Simulation summary

- a shorted capacitor of polar (Pca21) Hf0.5Zr0.5O2 (001) between Ti-ended TiN(111) electrodes, 8 cation planes thick, ordered alloy, rock-salt TiN strained to fit the film, abrupt single-domain model, polarization counted from cubic fluorite, with Mo in place of the metal of the electrode's first plane at its top interface, at the top electrode: LDA on r2SCAN+rVV10 geometries (remark: the same calculation in r2SCAN+rVV10 missed its lab check; includes any change in the interface's bonding) switching-induced shift of the electron injection barrier (P away from minus toward the electrode) -0.55 eV
- Mo(110)/wz-Al0.67Sc0.33N(0001)/Mo(110) heterostructure under short-circuit conditions, 8 cation planes thick, ordered alloy with zigzag chains of the rarer cation, bcc Mo strained to fit the film, abrupt single-domain model, with 1/3 H added for each outermost cation at its top interface, at the top electrode: PBEsol on r2SCAN+rVV10 geometries (remark: the same calculation in r2SCAN+rVV10 missed its lab check; includes any change in the interface's bonding) switching-induced shift of the electron injection barrier (P away from minus toward the electrode) -0.30 eV
- a shorted capacitor of polar (Pca21) Hf0.5Zr0.5O2 (111) between Rh(111) electrodes, 6 cation planes thick, ordered alloy, fcc Rh strained to fit the film, abrupt single-domain model, polarization counted from cubic fluorite, with 1/2 O added for each outermost cation at its top interface, at the top electrode: PBEsol on r2SCAN+rVV10 geometries (remark: the same calculation in r2SCAN+rVV10 missed its lab check; includes any change in the interface's bonding) switching-induced shift of the electron injection barrier (P away from minus toward the electrode) -0.18 eV
- a shorted capacitor of polar (Pca21) Hf0.5Zr0.5O2 (001) between Nb-ended NbN(111) electrodes, 8 cation planes thick, ordered alloy, rock-salt NbN strained to fit the film, abrupt single-domain model, polarization counted from cubic fluorite: r2SCAN+rVV10 (remark: this method missed its lab check; an electrode reconstructed; electrons in the film probably pin an interface's barrier; includes any change in the interface's bonding) switching-induced shift of the electron injection barrier (P away from minus toward the electrode) 0.59 eV
- wurtzite-phase GaN (0001) layer between two grounded N-terminated VN (111) contacts, 8 cation layers, mismatch taken up by straining the rock-salt VN, abrupt interfaces, no domain walls: r2SCAN+rVV10 (remark: this method missed its lab check; an electrode reconstructed; sensitive to spin; includes any change in the interface's bonding) switching-induced shift of the electron injection barrier (P away from minus toward the electrode) -0.33 eV, λ_eff -0.011 Å
- shorted capacitor of polar (Pca21) Hf0.5Zr0.5O2 (001) on Ti-ended TiN(111) and under Ir(111), 8 cation planes thick, ordered alloy, rock-salt TiN and fcc Ir strained to fit the film, abrupt single-domain model, polarization counted from cubic fluorite, at the bottom electrode: PBEsol on r2SCAN+rVV10 geometries (remark: the same calculation in r2SCAN+rVV10 missed its lab check; the top electrode is strained by up to 6.9%; includes any change in the interface's bonding) switching-induced shift of the electron injection barrier (P away from minus toward the electrode) 0.58 eV
- ferroelectric orthorhombic (Pca2_1) Hf0.5Zr0.5O2(111) sandwiched between short-circuited Pt(111) electrodes, 6 cation planes thick, ordered alloy, fcc Pt strained to fit the film, abrupt single-domain model, polarization counted from cubic fluorite, with 1 O removed for each outermost cation at its top interface, at the bottom electrode: RPBE on r2SCAN+rVV10 geometries (remark: the same calculation in r2SCAN+rVV10 missed its lab check; an electrode reconstructed; includes any change in the interface's bonding) switching-induced shift of the electron injection barrier (P away from minus toward the electrode) -0.18 eV
- a shorted capacitor of polar (Pca21) Hf0.5Zr0.5O2 (001) between Re(0001) electrodes, 8 cation planes thick, ordered alloy, hcp Re strained to fit the film, abrupt single-domain model, polarization counted from cubic fluorite: LDA on r2SCAN+rVV10 geometries (remark: the same calculation in r2SCAN+rVV10 missed its lab check; the electrode is strained by up to 5.5%; includes any change in the interface's bonding) switching-induced shift of the electron injection barrier (P away from minus toward the electrode) -0.84 eV